Calculated properties

Ag2MgSnTe4 (I-42m) by r2SCAN meta-GGA => average volume per atom 33.6 Å3/atom
ordered Bi2Te2.5Se0.5 (C2/m) by r2SCAN+rVV10 => average volume per atom 35.1 Å3/atom
FeTi15S32 (C2) by r2SCAN meta-GGA => maximum local magnetic moment 3.24 μ_B, saturation magnetic polarisation Js 0.00 T, unsigned degree of spin polarisation at EF 0.00 %, energy advantage of parallel spin alignment over the best alternative arrangement -6 meV per magnetic atom
Zr36TaGe17N18 (P-6m2) by r2SCAN meta-GGA => E_form -1.25 eV/atom
spinel CdFe2O4 (Fd-3m) by r2SCAN+U => E_form -1.58 eV/atom; vs experimental value: formation enthalpy -1065 kJ/mol (298 K)
K6Na3AlSb4 (P63/mmc), (11-23) surface by r2SCAN+rVV10 (remark: may be polar) => γ_surf 0.42 J m-2
Na3MoO4 (Pmn21) by r2SCAN+U (remark: the magnetic order is undecided) => maximum local magnetic moment 0.44 μ_B, saturation magnetic polarisation Js 0.09 T, energy advantage of parallel spin alignment over the best alternative arrangement 0.0 meV per magnetic atom
LuNiGa2 (Cmcm) by r2SCAN meta-GGA => average volume per atom 16.2 Å3/atom
Cd2OSe (I-42d), Be_i by a hydrogen-like model (on r2SCAN's band mass) (remark: a hydrogen-like estimate) => donor energy level below the bottom of the conduction band 0.01 eV, depth of the deepest CTL from the closest band edge 0.03 eV
Pb4SnTeS4 (R3m) by r2SCAN+rVV10 => density 7.34 g/cm3, energy above the lowest-energy combination of other phases 28 meV/atom, cohesive energy 3.65 eV/atom
Cu3Au-type Pt3Zn by r2SCAN meta-GGA => density 18.28 g/cm3, energy above the lowest-energy combination of other phases -5 meV/atom, cohesive energy 4.99 eV/atom, density of states at the Fermi energy 0.91 per eV per atom
Sb(N3)3 (P-1), (1-10) face by r2SCAN+rVV10 => γ_surf 0.18 J m-2
V2InN (P6_3/mmc), (10-12) face by GGA-PBEsol => γ_surf 1.68 J m-2
tangeite (CaCuVO4(OH)) by r2SCAN meta-GGA => shear elastic modulus 43 GPa, modulus of elasticity in tension 111 GPa
Y2Ru2O7 (Fd-3m), (110) surface by r2SCAN meta-GGA => WF 4.29 eV
layered perovskite Ca3Ti2O7 by HSE06 hybrid DFT => average volume per atom 11.8 Å3/atom